Calculated properties

NaC$_{9}$H$_{7}$O$_{7}$ [No. 2], -1% uniaxial strain along [001] / PBEsol / energy relative to the unstrained structure: 0.109 meV per atom / uniaxial stress (+ tensile, − compressive): -0.332 GPa
niobium tungsten molybdenum sulfide (NbWMoS$_{6}$) [No. 156] / rVV10 / average volume per atom: 18.9 Å³ per atom